In0.1875Ga0.8125P/AlAs0.375P0.625, (001) orientation, at the in-plane lattice constant of AlAs0.3125P0.6875 was studied in HSE06 + SOC, where its CBM of the second layer relative to the first layer equals -0.481 eV, its VBM of the first layer relative to the second layer equals 0.359 eV, its theoretical band gap of the first layer equals 2.18 eV and its theoretical band gap of the second layer equals 2.06 eV.
Within r2SCAN+rVV10, R-3m Sb2Te3(0001) on P63/mmc BN(0001) is found to have a work of interfacial separation of 0.280 J m⁻², a shortest nearest-neighbor distance across the interface of 3.81 Å and an interface dipole of 0.266 eV.